DFT results

## tetragonal yttrium oxychloride (YOCl) [P4/nmm], (101) facet, 13.2 Å film
HSE06@PBE results
electron affinity: 1.59 eV

## triclinic TaNbGeSe [P1]
PET-MAD-S 1.6 (machine-learned potential) results
volume: 17.5 Å³ per atom

## monoclinic IrPtSi2 [P21/m]
DFT-LDA results
remark: doubtful: it includes the strain energy of another functional's geometry
energy of formation: -0.77 eV per atom

## InGaPAs [P3m1]
PET-OMat-S (machine-learned potential) results
shear modulus (Hill average): 31.35 GPa
Young's modulus (Hill average): 79.56 GPa
elastic constant C11: 99.31 GPa
elastic constant C12: 40.31 GPa
elastic constant C13: 27.34 GPa
elastic constant C33: 128.3 GPa